* α-cristobalite SiO2(101) with 4.9 single silanols per nm², band of the bend of OH bonded to Si (mixed with the Si-O stretch of OH bonded to Si; motion of the slab's own bonds; the lower in wavenumber of 2 such; 4 modes per cell) at the reacting site before the step Ge-O-H* + HfCl4 → Ge-O-HfCl3* + HCl (earlier: GeCl4 binds at O-H and loses Cl as HCl, then H2O replaces the grafted group's Cl with OH, releasing HCl (three times)), 1.6 nm² cell: r²SCAN+rVV10 share of the assigned vibration in the band 55 %
* (0001) face of beta-Si₃N₄ carrying 6.0 NH₂ sites and 6.0 NH sites per nm², band of the rock of NH2 bonded to Si (one mode per cell) at the reacting site after the step N-HfCl3* + N2H4 → N-HfCl2(NHNH2)* + HCl (earlier: HfCl4 binds at N-H and loses Cl as HCl), cell covering 1.5 square nanometres: r²SCAN+rVV10 (remark: the product may have lower forms; less sure, as it couples to atoms that were held) share of the assigned vibration in the band 60 %